Calculated properties

[ωB97M-V/C-PCM//B3LYP-D4] the aqueous cleavage of the Si-O bond of Si(CH3)2(OH)-OSiH3 (a cluster model of a low-k organosilicate) by HF with H3O⁺, 3 further explicit waters, etchant at 1 mol/L, its parts already together, direct path with no adduct (remark: this method missed its lab check): Gibbs free energy of the reactant complex relative to the separated reactants at 25 °C = 23.7 kJ mol⁻¹, Gibbs energy at 25 °C of the activated complex (formation of Si–F, rupture of Si–O, 3 hydrogen transfers) taking the separated reactants as zero = 91.4 kJ mol⁻¹, relative Gibbs energy of the post-reaction complex (25 °C, separated reactants as zero) = 10.4 kJ mol⁻¹
[transition-state theory on HSE06-D3(BJ)//r2SCAN+rVV10] hydroxylated monoclinic ZrO2 (-111) surface with a bridging OH density of 4.5 nm⁻², tetrakis(dimethylamido)hafnium adsorbed on a full inhibitor layer of (dimethylamino)trimethylsilane (bound by SiMe3(NMe2) + H* → SiC3H9* + C2H7N; 3.0 per nm²), less one molecule per cell,, A = 1.33 nm², P = 10 Pa (remark: not checked against measurements; with estimated vibrations): log10 of the equilibrium fractional coverage by the intact molecule at 250 °C, ignoring reactions = -9.6